Calculated properties

At the transition-state theory on RPBE//r²SCAN+rVV10 level, the reaction BCl3(g) + H* → BCl2* + HCl(g) (exchange with a surface group; the two bonds swap partners) at a surface Si atom on H-covered Si(001)-2×1 (2.36 nm² cell) (remark: not checked against measurements) shows a log10 of the rate of crossing the barrier in s⁻¹ (from the gas at 1 Torr, per free site, 400 °C) of -12.6, a log10 of the rate of crossing the barrier in s⁻¹ (from the gas at 1 Torr, per free site, 600 °C) of -9.1, a log10 of the rate of crossing the barrier in s⁻¹ (from the gas at 1 Torr, per free site, 800 °C) of -6.9 and a log10 of the rate of crossing the barrier in s⁻¹ (from the gas at 1 Torr, per free site, 1000 °C) of -5.3.
At the transition-state theory on rev-vdW-DF2//r²SCAN+rVV10 level, the etch step (*O)2Si(CH3)2 + HF(g) → (*O)SiF(CH3)2 + *OH (HF breaking the Si-O back bond) on amorphous SiO2 slab with 4.1 Si-bound CH3 groups per nm² of surface (at the Si that starts bonded to O at 1.64, O at 1.65, C at 1.84 and C at 1.85 Å, whose 1.65 Å bond breaks, 1.45 nm² cell) (remark: r2SCAN+rVV10 missed its lab check on barriers; may include the release of crowding strain; one patch of a glass that a learned potential made; one site of one small amorphous model) shows a log10 of the rate of crossing the barrier in s⁻¹ (from the gas at 1 Torr, per free site, 25 °C) of -11.9, a log10 of the rate of crossing the barrier in s⁻¹ (from the gas at 1 Torr, per free site, 250 °C) of -5.7, a log10 of the rate of crossing the barrier in s⁻¹ (from the gas at 1 Torr, per free site, 600 °C) of -2.4, a log10 of the rate constant of crossing the barrier in s⁻¹ (from the adsorbed state, 25 °C) of -9.0, a log10 of the rate constant of crossing the barrier in s⁻¹ (from the adsorbed state, 250 °C) of -0.2 and a log10 of the rate constant of crossing the barrier in s⁻¹ (from the adsorbed state, 600 °C) of 4.5.